DFT results

Crystal & Symmetry & Case & Functional & Remark & Result \\
\hline
tetragonal Ta3Ni4 & I4/mmm & -1% axial strain in the [100] direction & DFT-r2SCAN & - & density of electronic states g(E) within roughly 0.2 eV on either side of the Fermi level 0.467 states/eV per atom; E_strain 0.668 meV atom⁻¹; longitudinal stress in uniaxial tension (+) or compression (−) -1.564 GPa \\
ZnAlSbSe & R3m & - & DD-PBE0 & - & computed band gap 0.84 eV \\
tetragonal Cr4Ga & I4/m & - & N12 & doubtful: it includes the strain energy of another functional's geometry & formation energy per atom 0.08 eV per atom \\
La2PbHfO6 & R3 & - & DFT-r2SCAN & - & median energy of optical transitions 7.573 eV \\